* CaIn2GeO6 in R3, R3 order with 80% unlike pairs: r2SCAN energy measured from that of the R3̄ ordering with an unlike-pair fraction of 40% -31.34 meV per atom